First-principles data

Formula	Case	Method	Remark	Result
interstitial H near the Al2O3/In0.5Ga0.5As(110) interface	8.0 Å into the In0.5Ga0.5As from interface 2, the lower (110) face of In0.5Ga0.5As against Al2O3, bonded to 1 As at charge +1, bonded to 1 Ga at charge -1	HSE06	one site in one model; a metastable level; this method missed its lab check	defect transition level (0/-1) above EV of In0.5Ga0.5As 0.34 eV; CTL (0/-1) depth below the In0.5Ga0.5As CBM 0.18 eV; (0/-1) charge transition level above the VBM of amorphous Al2O3 3.70 eV; Ec − E(0/-1), amorphous Al2O3 1.74 eV
surface reaction N2O_ads → N2_ads + O_ads on Rh(111) with 9.9 × 10¹⁴ cm⁻² of preadsorbed CO	A = 1.01 nm²	rev-vdW-DF2	not checked against measurements	reaction energy relative to isolated adsorbed species, without coadsorbate interactions -1.74 eV